Computed values

## hexagonal LiBaAs (lithium barium arsenide) (P-6m2)
r2SCAN+rVV10 shifted to the HSE06 gap results
refractive index at 589 nm (across c): 3.61
refractive index at 589 nm (along c): 3.57

## Na2BaUF8 (P1)
r2SCAN+U shifted to the HSE06 gap results
refractive index at 589 nm (at 5° from a): 1.47
refractive index at 589 nm (at 12° from b): 1.49
refractive index at 589 nm (perpendicular to the ab plane): 1.50

## monoclinic Ba2W3O10 (barium tungsten oxide) (C2/m)
r2SCAN+U shifted to the HSE06 gap results
refractive index at 589 nm (at 21° from a): 2.26
refractive index at 589 nm (at 27° from c): 2.45
refractive index at 589 nm (at 23° from b): 2.51

## triclinic C12H9BrCl2N2O4 (P-1)
r2SCAN+rVV10 shifted to the HSE06 gap results
refractive index at 589 nm (at 26° from c): 1.67
refractive index at 589 nm (at 21° from b): 1.85
refractive index at 589 nm (at 32° from a): 1.92

## triclinic C3H12B5NO10 (P-1)
r2SCAN+rVV10 shifted to the HSE06 gap results
refractive index at 589 nm (at 45° from a): 1.52
refractive index at 589 nm (at 26° from c): 1.54
refractive index at 589 nm (at 29° from b): 1.56

## monoclinic InAtBr (Cm)
r2SCAN shifted to the HSE06 gap + SOC results
refractive index at 589 nm (at 25° from c): 2.25
refractive index at 589 nm (at 13° from a): 2.55
refractive index at 589 nm (along b): 2.94

## tetragonal Ag2MgBr4 (silver magnesium bromide) (I-42m)
r2SCAN+rVV10 shifted to the HSE06 gap results
refractive index at 589 nm (across c): 1.90
refractive index at 589 nm (along c): 1.91

## orthorhombic Fe6OF11 (Amm2)
r2SCAN+U shifted to the HSE06 gap results
refractive index at 589 nm (along a): 1.84
refractive index at 589 nm (along b): 1.62
refractive index at 589 nm (along c): 1.69

## rhombohedral InSiTe (R-3m)
r2SCAN+rVV10 shifted to the HSE06 gap results
refractive index at 589 nm (across c): 3.64
refractive index at 589 nm (along c): 3.88

## Ca6P3N (R-3)
r2SCAN+rVV10 shifted to the HSE06 gap results
refractive index at 589 nm (across c): 2.87
refractive index at 589 nm (along c): 2.85

## RbK2Tl3I6 (C2/m)
r2SCAN shifted to the HSE06 gap + SOC results
refractive index at 589 nm (at 36° from c): 2.13
refractive index at 589 nm (along b): 2.14
refractive index at 589 nm (at 49° from a): 2.14

## orthorhombic RaVS3 (radium vanadium sulfide) (Cmc21)
r2SCAN shifted to the HSE06 gap results
refractive index at 589 nm (along a): 2.84
refractive index at 589 nm (along b): 3.36
refractive index at 589 nm (along c): 3.54

## monoclinic KTaS5 (potassium tantalum sulfide) (P21/c)
r2SCAN shifted to the HSE06 gap results
refractive index at 589 nm (perpendicular to the bc plane): 2.52
refractive index at 589 nm (along c): 2.72
refractive index at 589 nm (along b): 2.93

## orthorhombic RbAuUTeSe2 (Cmcm)
r2SCAN+rVV10 shifted to the HSE06 gap results
refractive index at 589 nm (along a): 3.02
refractive index at 589 nm (along b): 2.64
refractive index at 589 nm (along c): 2.89

## triclinic C10H12O4 (P-1)
r2SCAN+rVV10 shifted to the HSE06 gap results
refractive index at 589 nm (at 29° from b): 1.52
refractive index at 589 nm (at 50° from c): 1.71
refractive index at 589 nm (at 37° from a): 3.28

## RbPbSb (P63mc)
r2SCAN shifted to the HSE06 gap + SOC results
refractive index at 589 nm (across c): 4.00
refractive index at 589 nm (along c): 2.85

## Pb2O(OH)I (C2/m)
r2SCAN shifted to the HSE06 gap + SOC results
refractive index at 589 nm (along b): 2.10
refractive index at 589 nm (perpendicular to the ab plane): 2.40
refractive index at 589 nm (along a): 2.52

## orthorhombic Pr2NpO6 (praseodymium neptunium oxide) (Pnnm)
r2SCAN shifted to the HSE06 gap results
refractive index at 589 nm (along a): 1.88
refractive index at 589 nm (along b): 1.98
refractive index at 589 nm (along c): 1.92

## triclinic Rb3Fe2I8 (rubidium iron iodide) (P1)
r2SCAN+U+rVV10 shifted to the HSE06 gap results
refractive index at 589 nm (at 55° from b): 2.09
refractive index at 589 nm (at 27° from a): 2.16
refractive index at 589 nm (at 44° from c): 2.21

## LuBiSe3 (R3m)
r2SCAN+rVV10 shifted to the HSE06 gap results
refractive index at 589 nm (across c): 4.11
refractive index at 589 nm (along c): 3.67

## orthorhombic Gd3InS6 (gadolinium indium sulfide) (Pnnm)
r2SCAN shifted to the HSE06 gap results
refractive index at 589 nm (along a): 2.89
refractive index at 589 nm (along b): 3.05
refractive index at 589 nm (along c): 2.93

## monoclinic MnGa2Br2Cl6 (C2/m)
r2SCAN+U+rVV10 shifted to the HSE06 gap results
refractive index at 589 nm (along b): 1.76
refractive index at 589 nm (at 8° from c): 1.80
refractive index at 589 nm (nearly perpendicular to the bc plane): 1.86

## monoclinic Cm2SBr4 (C2/c)
r2SCAN+rVV10 shifted to the HSE06 gap results
refractive index at 589 nm (along b): 2.24
refractive index at 589 nm (nearly perpendicular to the bc plane): 2.28
refractive index at 589 nm (at 7° from c): 2.30

## TbDyS2Cl2 (Pmm2)
r2SCAN+rVV10 shifted to the HSE06 gap results
refractive index at 589 nm (along a): 2.17
refractive index at 589 nm (along b): 2.29
refractive index at 589 nm (along c): 2.07

## AgCrZrS4 (P2)
r2SCAN shifted to the HSE06 gap results
refractive index at 589 nm (at 20° from c): 3.32
refractive index at 589 nm (along b): 3.54
refractive index at 589 nm (at 14° from a): 3.80

## rhombohedral ZnSn(BO3)2 (R-3)
r2SCAN shifted to the HSE06 gap results
refractive index at 589 nm (across c): 1.85
refractive index at 589 nm (along c): 1.77

## orthorhombic K2NbO2F3 (Pnma)
r2SCAN shifted to the HSE06 gap results
refractive index at 589 nm (along a): 1.62
refractive index at 589 nm (along b): 1.69
refractive index at 589 nm (along c): 1.73

## monoclinic LiAgPdF5 (lithium silver palladium fluoride) (C2/c)
r2SCAN shifted to the HSE06 gap results
refractive index at 589 nm (along b): 1.75
refractive index at 589 nm (at 25° from a): 1.85
refractive index at 589 nm (at 49° from c): 2.38

## triclinic Ca3Mg5Si8O24 (P1)
r2SCAN shifted to the HSE06 gap results
refractive index at 589 nm (at 39° from a): 1.65
refractive index at 589 nm (at 47° from c): 1.66
refractive index at 589 nm (at 48° from c): 1.68

## Rb2CeP2S7 (C2)
r2SCAN+rVV10 shifted to the HSE06 gap results
refractive index at 589 nm (at 26° from c): 1.93
refractive index at 589 nm (along b): 2.01
refractive index at 589 nm (at 16° from a): 2.04

## Ca8AuAs5 (I-4)
r2SCAN shifted to the HSE06 gap + SOC results
refractive index at 589 nm (across c): 3.87
refractive index at 589 nm (along c): 3.83

## orthorhombic K2TiSi3O9·H2O (P212121)
r2SCAN shifted to the HSE06 gap results
refractive index at 589 nm (along a): 1.66
refractive index at 589 nm (along b): 1.68
refractive index at 589 nm (along c): 1.67